Calculated properties

* Sr12GeAs3N4 (Pm), species: N2, start: crystal: r2SCAN (remark: the crystal is unstable) energy required to liberate one N2 molecule 0.73 eV per molecule